- the aqueous cleavage of the Si-Si bond of Si(OH)-Si across the dimer of a nine-atom cage cut from Si(100) and capped with H (a cluster model of silicon) by F⁻, 3 further explicit waters, etchant at 1 mol/L, associative path: LC-ωPBE-D3(BJ)/SMD//B3LYP-D4 (remark: this method missed its lab check) Gibbs energy barrier at 25 °C (largest rise from the reactants or any minimum reached first) 58.9 kJ/mol, log10 of the Eyring rate per bond in s⁻¹ (25 °C, 1 mol/L of etchant) 2.5
- HF₂⁻ attack on a GaCl₂(H₂O)-OGa(OH)₂(H₂O) cluster representing Ga₂O₃ with Ga–O bond rupture in aqueous medium, microsolvated by 3 additional H2O, etchant at 1 M, associative route (new group binds the metal first), not the lowest identified: ωB97M-V/SMD//B3LYP-D4 (remark: this method missed its lab check; the metal has fewer neighbors than in many solids, so may react far more easily than its film; the metal may hold too few waters; ωB97M-V's barriers on metals are below measured ones; forms with a further bridge, which can be much lower, were left out) Gibbs energy barrier at 25 °C (largest rise from the reactants or any minimum reached first) 39.6 kJ/mol
- aqueous In(OH)₂(H₂O)-NHIn(OH)₂(H₂O) + HCl reaction (In–N cleavage, InN cluster model), 3 additional explicit water molecules, 1 M preassociated etchant, incoming ligand binds to the metal first: ωB97M-V/C-PCM//B3LYP-D4 (remark: this method missed its lab check; the metal has fewer neighbors than in many solids, so may react far more easily than its film; the metal may hold too few waters; ωB97M-V's barriers on metals are below measured ones; forms with a further bridge, which can be much lower, were left out) Gibbs energy barrier at 25 °C (largest rise from the reactants or any minimum reached first) 63.0 kJ/mol, log10 of the Eyring rate per bond in s⁻¹ (25 °C, 1 mol/L of preassociated etchant) 1.8
- the aqueous cleavage of the Ge-Si bond of Ge(SiH3)2(OH)-SiH3 (a cluster model of SiGe) by NH2O⁻, 3 further explicit waters, etchant at 1 mol/L, an alternative to the lowest path found, direct path with no adduct: LC-ωPBE-D3(BJ)/SMD//B3LYP-D4 (remark: this method missed its lab check; ωB97M-V's barriers for Ge and SiGe are far above those from measured etch rates) Gibbs energy barrier at 25 °C (largest rise from the reactants or any minimum reached first) 98.1 kJ/mol
- aqueous cleavage of the Si-Si bond of SiF3-SiH2PH2 (a cluster model of phosphorus-doped silicon) by F⁻, 3 added explicit waters, c(etchant) = 1 mol/L, associative path instead of the lowest path located: r2SCAN-D4/SMD//B3LYP-D4 (remark: this method missed its lab check; rough, as a constrained structure stands in for a saddle) Gibbs energy barrier at 25 °C (largest rise from the reactants or any minimum reached first) 67.0 kJ/mol
- aqueous TaO(OH)₂-OTaO(OH)₂ + H₃PO₄ reaction (Ta–O cleavage, Ta₂O₅ cluster model), 2 additional explicit H₂O, etchant at 1 mol L⁻¹, path starting with binding of the new group at the metal center: PBE0-D3(BJ)/SMD//B3LYP-D4 (remark: this method missed its lab check; a lower path may exist; the metal has fewer neighbors than in many solids, so may react far more easily than its film; the metal may hold too few waters; ωB97M-V's barriers on metals are below measured ones; forms with a further bridge, which can be much lower, were left out) Gibbs energy barrier at 25 °C (largest rise from the reactants or any minimum reached first) 64.3 kJ/mol, log10 of the Eyring rate per bond in s⁻¹ (25 °C, 1 mol/L of etchant) 1.5
- Si–Si bond cleavage in the silicon cluster model SiF₃-SiF₃ by OH⁻ in aqueous solution, 3 additional explicit water molecules, 1 M etchant, associative mechanism: r2SCAN-D4/SMD//B3LYP-D4 (remark: this method missed its lab check) Gibbs energy barrier at 25 °C (largest rise from the reactants or any minimum reached first) 49.1 kJ/mol, log10 of the Eyring rate per bond in s⁻¹ (25 °C, 1 mol/L of etchant) 4.2
- aqueous acid attack by H₃O⁺ on cluster-modeled AlN (Al(NH₂)₂(NH₃)-NHAl(NH₂)₂(NH₃)) with hydrolytic Al-N bond rupture, 1 M etchant, +3 explicit H2O, hydrolytic cleavage: ωB97M-V/SMD//B3LYP-D4 (remark: this method missed its lab check; the metal has fewer neighbors than in many solids, so may react far more easily than its film; the metal may hold too few waters; ωB97M-V's barriers on metals are below measured ones; forms with a further bridge, which can be much lower, were left out) Gibbs energy barrier at 25 °C (largest rise from the reactants or any minimum reached first) 53.8 kJ/mol, log10 of the Eyring rate per bond in s⁻¹ (25 °C, 1 mol/L of etchant) 3.4
- the aqueous oxidation of the Ge-Ge bond of Ge(GeH3)3-GeH3 (a cluster model of germanium) by H2SO5, 3 further explicit waters, etchant at 1 mol/L, its parts already together, one-step oxidation: ωB97M-V/SMD//B3LYP-D4 (remark: this method missed its lab check; probably too high, as this functional overestimates saddles with a long O-O bond; ωB97M-V's barriers for Ge and SiGe are far above those from measured etch rates) Gibbs energy barrier at 25 °C (largest rise from the reactants or any minimum reached first) 142.5 kJ/mol, log10 of the Eyring rate per bond in s⁻¹ (25 °C, 1 mol/L of preassociated etchant) -12.2
- the aqueous cleavage of the Ti-O bond of Ti(OH)3-OTi(OH)3 (a cluster model of TiO2) by H2O2 (keeping its O-O bond), 3 further explicit waters, etchant at 1 mol/L, an alternative to the lowest path found, a path on which the metal first binds the new group: ωB97M-V/C-PCM//B3LYP-D4 (remark: this method missed its lab check; the metal has fewer neighbors than in many solids, so may react far more easily than its film; the metal may hold too few waters; ωB97M-V's barriers on metals are below measured ones; forms with a further bridge, which can be much lower, were left out) Gibbs energy barrier at 25 °C (largest rise from the reactants or any minimum reached first) 51.6 kJ/mol
- the aqueous cleavage of the Si-O bond of Si(NH2)2(OH)-OSiH3 (a cluster model of silicon oxynitride) by HF with HCl, 3 further explicit waters, etchant at 1 mol/L, its parts already together, an alternative to the lowest path found, associative path: r2SCAN-D4/SMD//B3LYP-D4 (remark: this method missed its lab check) Gibbs energy barrier at 25 °C (largest rise from the reactants or any minimum reached first) 40.2 kJ/mol
- OH⁻ attack on a Si(OSiH₃)F₂-OSiH₃ cluster representing SiO₂ with Si–O bond rupture in aqueous medium, 6 additional explicit water molecules, 1 M etchant, associative mechanism: PBE0-D3(BJ)/SMD//B3LYP-D4 (remark: this method missed its lab check) Gibbs energy barrier at 25 °C (largest rise from the reactants or any minimum reached first) 66.2 kJ/mol, log10 of the Eyring rate per bond in s⁻¹ (25 °C, 1 mol/L of etchant) 1.2
- Si-H bond oxidation by H₂SO₅ in aqueous solution (Si cluster model Si(SiH₃)(OH)₂-H), single-step oxidation, alternative to the lowest path found, 3 added explicit waters, 1 M preassembled etchant: ωB97M-V/C-PCM//B3LYP-D4 (remark: this method missed its lab check; probably too high, as this functional overestimates saddles with a long O-O bond) Gibbs energy barrier at 25 °C (largest rise from the reactants or any minimum reached first) 129.9 kJ/mol
- aqueous cleavage of the Si-N bond of Si(OPO(OH)2)(OH)2-NHSiH3 (a cluster model of nitride in phosphoric acid) by two HF, 3 additional explicit water molecules, 1 M preassociated etchant, alternative associative pathway, not the lowest path found: PBE0-D3(BJ)/SMD//B3LYP-D4 (remark: this method missed its lab check; ωB97M-V's Si-N barriers are far below those from measured etch rates) Gibbs energy barrier at 25 °C (largest rise from the reactants or any minimum reached first) 31.6 kJ/mol
- Si(C₆H₅)(OH)₂-OSiH₃ cluster (modelling a low-k film or a silane monolayer) undergoing Si-O bond cleavage by HF₂⁻ in water, 3 additional explicit water molecules, 1 M etchant, associative mechanism: ωB97M-V/SMD//B3LYP-D4 (remark: this method missed its lab check) Gibbs energy barrier at 25 °C (largest rise from the reactants or any minimum reached first) 44.3 kJ/mol, log10 of the Eyring rate per bond in s⁻¹ (25 °C, 1 mol/L of etchant) 5.0, log10 of the second-order Eyring rate constant per bond in L mol⁻¹ s⁻¹ (25 °C, dilute limit) 5.0
- Si–Ge bond oxidation in SiH₂(GeH₃)-GeH₃ (SiGe cluster model) by aqueous H₂O₂, 4 extra explicit H2O, [etchant] = 1 M, multistep oxidation, not the lowest path found: PBE0-D3(BJ)/SMD//B3LYP-D4 (remark: this method missed its lab check; ωB97M-V's barriers for Ge and SiGe are far above those from measured etch rates) Gibbs energy barrier at 25 °C (largest rise from the reactants or any minimum reached first) 117.8 kJ/mol